With r2SCAN with a full core hole, we obtain for an O atom (of a hydroxyl; neighbours Ga at 1.98 Å (which has 5 O), Zn at 2.04 Å (5 O), Ga at 2.26 Å (5 O); H at 0.967 Å; 0.97 Å from the defect) at interstitial H (charge +1; as a hydroxyl; nearest metals Zn at 2.4 Å, Ga at 2.6 Å, Ga at 2.6 Å, In at 3.1 Å and Zn at 3.2 Å) in low-density amorphous InGaZnO₄ (5.53 g/cm³) (1 eV broadening, energy scale calibrated to ZnO's measured peak) (remark: such values missed their lab check; a learned potential made the glass) an onset of the O K-edge absorption (where the cross-section reaches 0.25 Mb) of 533.54 eV, a centroid of the O K-edge absorption (over 528 to 548 eV) of 539.43 eV, a peak energy of the O K-edge absorption (1st of 3 peaks) of 536.8 eV, a peak energy of the O K-edge absorption (2nd of 3 peaks) of 540.3 eV and a peak energy of the O K-edge absorption (3rd of 3 peaks) of 545.7 eV.